Simulation summary

substrate-free Hf0.5Zr0.5O2 film 6 cation layers thick, cut parallel to the (010) plane of the monoclinic P21/c crystal, ordered in alternate Hf and Zr planes, 1×2 simulation cell, zero adsorbate coverage by r2SCAN+rVV10 (remark: not checked against measurements) -> in-plane surface stress τ in the direction of the 5.11 Å cell vector (positive in tension) 0.84 N/m, transverse surface stress (90° to the 5.11 Å cell axis, tensile > 0) 4.83 N/m, absolute off-diagonal component of the surface stress tensor, with one axis along the 5.11 Å cell edge 0.38 N/m